InGaAlN₃ (space group P2₁) | PET-OMat-S+D3(BJ) (machine-learned potential) | formation energy -0.73 eV per atom
D023 titanium trialuminide (space group I4/mmm) | PET-OMat-S (machine-learned potential) | formation energy -0.39 eV per atom [lab value: TiAl3 (γ, I4/mmm): formation enthalpy -142.3 kJ/mol]